Simulation summary

When Cd₅SSeTe₃ (R3m, no. 160) (+4.5% biaxial strain in the (0001) plane) is calculated with PBEsol, the average volume per atom is 32.6 Å³/atom.
When InGa3P2Sb2 (Cmm2) (+3% uniaxial strain along [100]) is calculated with PET-OMat-S (machine-learned potential), the average volume per atom is 27.1 Å³/atom.
We ran r2SCAN on MgHf₂Ni₄Al (P-3m1, no. 164) (+0.5% biaxial strain in the (10-10) plane) and found that its average volume per atom is 14.6 Å³/atom.
When Cd₃Zn₂STe₄ (Cm, no. 8) is calculated with Stillinger-Weber (force field), the average volume per atom is 29.7 Å³/atom.
When Ba4CuAgAu2O8 (I4/mmm) (at 2.5 GPa) is calculated with r2SCAN, the average volume per atom is 17.0 Å³/atom.
When Ga₃AlPAs₃ (Pmm2, no. 25) is calculated with r2SCAN, the average volume per atom is 22.1 Å³/atom.
We ran PBEsol on MoCr₂Ge (Ama2, no. 40) (at 3 GPa) and found that its average volume per atom is 12.6 Å³/atom.
When NbTe (P6₃/mmc, no. 194) is calculated with r2SCAN, the average volume per atom is 23.6 Å³/atom.
When Fe₁₃Ge₃ (Pm-3m, no. 221) (+1.5% uniaxial strain along [110]) is calculated with CHGNet 0.3.0 (machine-learned potential), the average volume per atom is 11.7 Å³/atom.
We ran r2SCAN+D3(BJ) on Sc₂Si₄O₁₁ (P-1, no. 2) (at 1.5 GPa) and found that its average volume per atom is 13.9 Å³/atom.
When RuIrNi₂Al₄ (Pmm2, no. 25) (+1.5% biaxial strain in the (001) plane) is calculated with PBEsol, the average volume per atom is 12.8 Å³/atom.
We ran MACE-MPA-0 (machine-learned potential) on Mn₂CrGeS₆ (R3, no. 146) (+4.5% uniaxial strain along [0001]) and found that its average volume per atom is 18.4 Å³/atom.